{"compound": "D1a MoNi₄", "system": "(110) face, 4.1 Å film", "method": "WC", "remark": "doubtful: it includes the strain energy of another functional's geometry", "surface energy γ [J m⁻²]": 2.86}
{"compound": "Ni3Al4", "space_group": "C2/m", "system": "(001) surface, 9.0 Å film", "method": "AM05", "remark": "doubtful: it includes the strain energy of another functional's geometry", "surface energy γ [J m⁻²]": 1.77}
{"compound": "trigonal GaAlSb₂", "space_group": "P3m1, no. 156", "system": "(112̄0) face, 11.0 Å film", "method": "DFT (PBEsol)", "remark": "doubtful: it includes the strain energy of another functional's geometry", "surface energy γ [J m⁻²]": 0.53}
{"compound": "L12 Pt₃Al", "system": "(111) face, 6.7 Å film", "method": "DFT (PBEsol)", "surface energy γ [J m⁻²]": 1.98}
{"compound": "orthorhombic LaSO", "space_group": "Cmce, no. 64", "system": "(110) face, 5.4 Å film", "method": "DFT (PBEsol)", "surface energy γ [J m⁻²]": 0.96}
{"compound": "rhombohedral TiTaC₂", "space_group": "R3̄m, no. 166", "system": "(112̄0) face, 9.3 Å film", "method": "DFT (PBE)", "remark": "doubtful: it includes the strain energy of another functional's geometry", "surface energy γ [J m⁻²]": 3.54}
{"compound": "orthorhombic ZrPtSi₂", "space_group": "Pmc2₁, no. 26", "system": "(010) face, 13.8 Å film", "method": "DFT (PBEsol)", "surface energy γ [J m⁻²]": 2.53}
{"compound": "orthorhombic Te (tellurium)", "space_group": "Cmmm, no. 65", "system": "(100) face, 6.8 Å film", "method": "r2SCAN meta-GGA", "remark": "doubtful: it includes the strain energy of another functional's geometry", "surface energy γ [J m⁻²]": 0.16}
{"compound": "fcc cobalt metal", "system": "(111) face, 8.0 Å film", "method": "DFT (PBE)", "remark": "doubtful: it includes the strain energy of another functional's geometry", "surface energy γ [J m⁻²]": 2.04, "lab value": "Co (Fm-3m): mean surface energy 2.282 J/m² (high temperature, near melting point)"}
{"compound": "rhombohedral HgMgSeTe", "space_group": "R3m, no. 160", "system": "(112̄0) face, 9.0 Å film", "method": "MACE-MPA-0+D3(BJ) (machine-learned potential)", "surface energy γ [J m⁻²]": 0.34}
{"compound": "orthorhombic HfTiN", "space_group": "Pmn2₁, no. 31", "system": "(100) face, 4.7 Å film", "method": "PET-MAD-S 1.6 (machine-learned potential)", "surface energy γ [J m⁻²]": 2.64}
{"compound": "orthorhombic Ba₂PdO₃", "space_group": "Immm, no. 71", "system": "(100) face, 7.7 Å film", "method": "DFT (PBEsol)", "remark": "doubtful: it includes the strain energy of another functional's geometry", "surface energy γ [J m⁻²]": 1.05}